DFT results

Formula  Symmetry  System  Theory  Remark  Electron work function [eV]
SrAuCuGe2  I-4m2  (100) surface, 10.9 Å film  mBEEF  -  4.03
VNiGe  Pnma  (110) surface, 9.3 Å film  HSE06  -  4.24
Y2PtTe  -  (11-20) thin film, about 12 Å thick (on the ordered crystal's own axes)  vdW-DF-C09  doubtful  3.12
monoclinic MgCu5(110)  C2/m  10.0 Å film  r2SCAN  -  4.45
trigonal Hf2Ni4ZnAl(10-10)  P-3m1  7.0 Å film  HSE06  -  3.84
rhombohedral Pt2Au3(10-11)  R-3m  4.9 Å film  HSE06  doubtful  5.86
rhombohedral Ag5Cu3(11-20)  R3m  5.6 Å film  EV93  doubtful: the k-mesh, or the interpolation on it, may be too coarse  3.61
monoclinic Sc2Zr2N3(001)  C2/m  10.9 Å film  HISS+SOC  -  3.50
HfTiGe4  Amm2  (010) surface, 7.4 Å film  AM05  -  4.29
hexagonal LaIr(10-10)  P63/mmc  11.5 Å film  TM  -  2.17
hexagonal BaTaSe3(10-10)  P63/mmc  18.4 Å film  vdW-DF-cx  doubtful  3.09
tetragonal Sr2AgGa(110)  P4/mmm  8.1 Å film  AM05  -  2.15
AgZn2Ga  R3m  (11-20) surface, 7.3 Å film  PBEsol  -  4.18
Nb2IrAl3  -  (10-10) film, about 9 Å thick (on the ordered crystal's own axes), with Ga for the outermost Al  HISS  -  3.96
Y2NiGe  -  (010) thin film, about 8 Å thick (on the ordered crystal's own axes), with Pt for the outermost Ni  PBEsol  -  3.51
tetragonal AgAl3(110)  P4/nmm  6.1 Å film  mBEEF  -  4.59